Computed values

Compound, Space group, Functional, Result
MnHfSi₂, "Immm, #71", r²SCAN, closest Si–Si contact distance 2.34 Å; dNN(Mn–Si) 2.36 Å; dNN(Hf–Si) 2.71 Å
C₁₆H₁₀O₆, "P2₁/c, #14", HSE06, theoretical band gap Eg 4.57 eV
ZrSc₈N₆, "R3̄, #148", r²SCAN, theoretical band gap Eg 0.00 eV
AuAgSe₂, "P2₁/c, #14", r²SCAN, modulus of rigidity 13.8 GPa; E-modulus 37.6 GPa; Poisson's ratio 0.36; D_calc 8.38 g/cm^3; bulk modulus B 41.6 GPa; A^U 3.2
UKRb₂S₄, "P2/m, #10", r2SCAN+rVV10, 4p orbital population per Rb atom (occupied states) 6.0; occupied Rb 4p band centre relative to the VBM -10.65 eV; 3p orbital population per K atom (occupied states) 6.0; occupied K 3p band centre relative to the VBM -12.57 eV; 6d orbital population per U atom (occupied states) 2.6; 5f orbital population per U atom (occupied states) 2.8
Sr3Ni2As3, Cmcm, r²SCAN, σ_abs/V for a small spherical nanoparticle in water at λ = 400–700 nm 20 μm²/μm³; σ_abs/V for a small spherical nanoparticle in water at λ = 700–1350 nm 4.6 μm²/μm³
Cu₂FeTi₃P₆O₂₄, "P1, #1", r2SCAN+U, transport spin polarisation 100 %
ScPdSn4, I4/mcm, r²SCAN, ρ × λ (worst axis) 22.4 ×10⁻¹⁶ Ω m²
TaCr₃Ag₂S₈, "Pmna, #53", r²SCAN, abs(m_spin) on Cr (SOC) 2.79 μ_B
SnNi₃La₂Ge₄, "P4̄m2, #115", r²SCAN, D_calc 7.74 g/cm^3
Rb2ZrTeS2, Cmcm, r2SCAN+rVV10 shifted to the HSE06 gap, "refractive index along the a axis at 589 nm 2.30; n (E ∥ b, λ = 589 nm) 2.59; n (E ∥ c, λ = 589 nm) 2.62"
ScHf2Ti3N6, C2/m, r²SCAN, DOS at EF with SOC 0.36 per eV per atom; spin-orbit-corrected cohesive energy E_coh 6.85 eV atom⁻¹
Pd₆Sr₂Ge, "Fm3̄m, #225", r²SCAN, average Bader volume of Sr 16.7 Å³; average Bader volume of Pd 20.7 Å³; average Bader volume of Ge 14.3 Å³
FeLa₆, "Pnma, #62", r²SCAN, enthalpy of formation 0.10 eV atom⁻¹
Al₃InZn₄La₂, "P4̄m2, #115", r²SCAN, bare conduction-electron plasma energy Ep 4.67 eV; smallest principal value of unscreened ħω_p 3.70 eV; first (lowest) plasmon energy 12.95 eV; solar absorptance αs (opaque) 41 %; VLT (10 nm film) 18 %; hyperbolic window width 0.00 eV
Pt₃MnSr₂Sb₄, "P4̄m2, #115", r²SCAN, abs(m_spin) on Mn (SOC) 4.10 μ_B; total spin mag. moment incl. SO coupling 4.27 μB per formula unit